Simulation summary

The reaction Hf(SCH3)4* + 4 H* (on O) → Hf vacancy holding 4 H + Hf(SCH3)4(g) at a top Hf atom (originally bonded to 6 O) on bare monoclinic HfO2(-111) (1.31 nm² cell) was studied in HSE06-D3(BJ)//r2SCAN+rVV10 (remark: not checked against measurements; a state may be metastable; the last uptake includes an O atom's return to its site), where its desorption energy of the volatile etch product equals 5.48 eV.

Within RPBE//r2SCAN+rVV10, the reaction LiH* → Li vacancy + LiH(g) at a top Li atom (originally bonded to 5 F) on LiF(100) (1.18 nm² cell) (remark: not checked against measurements) is found to have a desorption energy of the volatile etch product of 2.95 eV.

Within HSE06-D3(BJ)//r2SCAN+rVV10, the reaction In(NMe2)3* → In vacancy + In(NMe2)3(g) at a top In atom (originally bonded to 3 O and 3 F) on fluorinated bixbyite In2O3(111), with 3.4 F per nm² (1.78 nm² cell) (remark: not checked against measurements; a state may be metastable) is found to have a desorption energy of the volatile etch product of 4.78 eV.

The reaction Zr(hfac)4* → Zr(hfac)4(g) at the added Zr atom (originally bonded to 6 F) on β-ZrF4(100) with one added ZrF4 unit (1.54 nm² cell) was studied in RPBE//r2SCAN+rVV10 (remark: not checked against measurements; a state may be metastable; crowded by its periodic images), where its desorption energy of the volatile etch product equals -2.95 eV.